Calculated properties

Y$_{8}$Ge$_{3}$SbTe$_{4}$ in R$\bar{3}$m, #166, neutral Te on the Ge site, 32-atom host supercell, chemical potentials taken from the elemental phases by r²SCAN → formation energy -0.88 eV
Rb$_{2}$PdH$_{6}$ in Fm$\bar{3}$m, #225, neutral interstitial H, 36-atom host supercell, chemical potentials taken from the elemental phases by PBEsol → formation energy 0.98 eV